{"compound": "VSi2", "space_group": "P6222", "system": "stoichiometric compound", "method": "RPBE + transition-state theory with r2SCAN vibrations", "remark": "the same calculation in r2SCAN missed its lab check on diffusion in compounds; leaves out a mechanism that could be faster; a lower path may exist", "Arrhenius activation energy at 300 °C of the net-transport (not tracer) diffusivity of V (along c) [eV]": 6.44, "log10 of the net-transport (not tracer) diffusivity of V in cm²/s at 100 °C (along c)": -85.2, "log10 of the net-transport (not tracer) diffusivity of V in cm²/s at 300 °C (along c)": -54.9, "log10 of the net-transport (not tracer) diffusivity of V in cm²/s at 400 °C (along c)": -46.4}
{"compound": "Al3V", "space_group": "I4/mmm", "system": "TiAl3-type (D0_22), 0.2 at.% Al-rich", "method": "RPBE + transition-state theory with r2SCAN vibrations", "remark": "the same calculation in r2SCAN missed its lab check on diffusion in compounds; uses lower magnetic states in which it wasn't relaxed; a lower path may exist", "Arrhenius activation energy at 300 °C of the net-transport (not tracer) diffusivity of V (in the basal plane) [eV]": 3.47, "log10 of the net-transport (not tracer) diffusivity of V in cm²/s at 100 °C (in the basal plane)": -48.4, "log10 of the net-transport (not tracer) diffusivity of V in cm²/s at 300 °C (in the basal plane)": -32.1, "log10 of the net-transport (not tracer) diffusivity of V in cm²/s at 400 °C (in the basal plane)": -27.6}